DFT results

| Compound | Symmetry | Theory | Formation energy per atom [eV atom⁻¹] |
|---|---|---|---|
| monoclinic Y6Ge3Se2S | C2/m | HSE06 hybrid DFT | -1.62 |